SrAg4 (I4/mmm), +1.6% biaxial strain in the (100) plane | AM05 | DOS near E_F (about ±0.2 eV): 0.366 states/eV per atom | strain energy: 0.720 meV/atom | average in-plane stress (σ_xx + σ_yy)/2 (tensile > 0): 0.286 GPa
rhombohedral NbZr₂Hf₂N₅ (R3̄m, no. 166), using the Hf₂Ti₂NbN₅ cell parameters | TM (remark: doubtful) | DOS near E_F (about ±0.2 eV): 0.345 states/eV per atom
tetragonal Al₃Ru₄Nb (I4₁/amd, no. 141) | DFT (PBEsol) | DOS near E_F (about ±0.4 eV): 0.575 states/eV per atom | G_VRH: 113.9 GPa | aggregate Young's modulus Y (VRH): 293.8 GPa | Γ-point frequency of the computational cell's topmost phonon branch: 350.9 cm-1 | configurational energy (P4/mmm ordering taken as zero): 5.088 meV/atom | Poisson's ratio (Voigt–Reuss–Hill average): 0.290
Ca2LaNbO6 (P21/c) | MACE-MPA-0 (machine-learned potential) | lowest optical phonon frequency at Γ (imaginary shown as negative): -60.09 cm-1
tetragonal PdTiSi₂ (P4/mmm, no. 123), biaxially strained by +2% in the (001) plane, cell otherwise fixed | MACE-MPA-0 (machine-learned potential) | strain energy: 10.85 meV/atom | average in-plane stress (σ_xx + σ_yy)/2 (tensile > 0): 5.700 GPa
cubic AuFe₄Mo (F4̄3m, no. 216), (001)-plane biaxial strain: +2% | r2SCAN meta-GGA (remark: doubtful) | net magnetic moment μ: 1.40 μ_B/atom
post-aragonite CaCO₃ | r2SCAN meta-GGA | enthalpy of formation: -2.32 eV/atom [experimental value: CaCO3 (trigonal, R-3c): formation enthalpy = -1207 kJ/mol]
Gd2Co2B3C (P1), at 3 GPa | DFT (PBEsol) | computed energy gap: 0.00 eV
monoclinic ZnHg₂Cd₃Te₆ (Cm, no. 8), biaxially strained by +3% in the (001) plane, cell otherwise fixed | r2SCAN-L | computed minimum vertical band gap: 0.275 eV
tetragonal AgGdOS (P4/nmm, no. 129) | PBEsol+U+SOC | net magnetic moment μ: 1.74 μ_B/atom
monoclinic ordered La₂GeS₀.₅Se₀.₅ (P2/m, no. 10) | HSE06 hybrid DFT | DOS near E_F (about ±0.4 eV): 0.307 states/eV per atom
orthorhombic Ru₆WTa₅ (Immm, no. 71) | BLYP | DOS near E_F (about ±0.4 eV): 0.550 states/eV per atom
orthorhombic Pd₆TaSc (Amm2, no. 38) | optPBE-vdW (remark: doubtful: it includes the strain energy of another functional's geometry) | configurational energy (P4/mmm ordering taken as zero): -0.772 meV/atom
tetragonal Ag₄Lu (I4/m, no. 87) | optB88-vdW | DOS near E_F (about ±0.2 eV): 0.335 states/eV per atom
hexagonal V₄C₂InSn (P6̄m2, no. 187), using the V₄C₂SnGe cell parameters | HSE06 hybrid DFT | DOS near E_F (about ±0.2 eV): 0.355 states/eV per atom
monoclinic CuPt₂Co₃ (C2/m, no. 12) | MACE-MPA-0 (machine-learned potential) | average volume per atom: 13.0 Å^3/atom